Calculated properties

[HSE06] Li3O (space group P-31m): calculated band gap = 0.00 eV
[HSE03] CdZnO2 (space group Pmn21): calculated band gap = 1.37 eV
[HSE06] Y4Te5Se3 (space group Fmm2): calculated band gap = 0.00 eV
[Hartree-Fock] B1 strontium monoxide, +1.5% uniaxial strain parallel to [001]: calculated band gap = 12.79 eV; vs experimental value: unstrained SrO (Fm-3m): band gap 5.8 eV